Computed values

formula, space group, theory, ΔEf [eV per atom]
VTaWC3, P3m1, PBEsol, -0.3
LiAuCl2, P3m1, PET-OMat-S (machine-learned potential), -1.0
monoclinic Au7Cu, C2/m, MACE-MPA-0 (machine-learned potential), 0.0
AlSc5GaN7, Cm, PET-OMat-S+D3(BJ) (machine-learned potential), -1.7